SiHI$_2$ on Ni/Si-terminated NiSi(111) + 1.9 Me-amd/nm² precoverage (1.54 nm² cell, Me-amd: N,N'-dimethylacetamidinate) was studied in RPBE//rev-vdW-DF2 (remark: the same calculation in rev-vdW-DF2 missed its lab check on clean surfaces; the layer rearranges into a higher form than its reference, and a lower one may exist; the search may have missed a lower arrangement of the layer), where its formation energy relative to HI(g), SiH$_4$(g) and H$_2$(g) equals -1.76 eV.